DFT results

formula & space group & system & method & work function Φ [eV] \\
\hline
BaPdAg2In4 & R-3m, no. 166 & (10-10) slab, 4.0 Å slab & BLYP & 3.14 \\
Cu2Al5 & I4/mmm, no. 139 & (101) slab, 8.3 Å slab & GAM & 3.95 \\
TiTaSi & - & thin film exposing the (100) face, with a thickness of about 11 Å, orientation given in the ordered crystal's own axes & MS0 & 4.04 \\
TaRhP & Pnma, no. 62 & (010) slab, 5.6 Å slab & TASK & 4.09 \\